## amorphous form of InGaZnO4, H atom (of a hydroxyl; nearest O at 1.007 and 1.57 Å; its O has Zn at 1.99 Å (which has 4 O), Zn at 2.04 Å (6 O), In at 2.15 Å (6 O)) at interstitial H (charge +1; as a hydroxyl; nearest metals Zn at 2.3 Å, Zn at 2.3 Å, Zn at 2.6 Å, Zn at 2.6 Å and In at 2.8 Å)
LAK on r²SCAN geometries results
remark: such values missed their lab check, which had only other elements; a learned potential made the glass
C_Q(²H): 0.173 MHz
asymmetry η_Q of the quadrupole coupling tensor: 0.03